First-principles data

Formula & Symmetry & Case & Method & Remark & Result \\
\hline
WCrB & Immm & - & HSE06 & doubtful: it includes the strain energy of another functional's geometry & formation energy 0.02 eV/atom \\
ordered Ga0.8Al0.2Sb & I-4, #82 & Va_Sb^{0} defect (next to 4 Ga), 30 atoms per supercell, pure elements as reference & r2SCAN & doubtful & formation energy 3.51 eV \\
Ag3GeS4 & Pmn2_1, #31 & Va_Ge^{0} defect, calculated in a cell of 32 atoms & LDA & - & density of states within about 0.4 eV of the Fermi level 0.459 states/eV per atom \\
HfRhPtZn & I-4m2, #119 & Ni_Pt defect, 1 out of 8 & r2SCAN & - & lattice constant a 4.134 Å; lattice constant c 7.215 Å; mean distance from the doped site to its 12 nearest neighbours 2.766 Å; change in volume per atom -0.836 % \\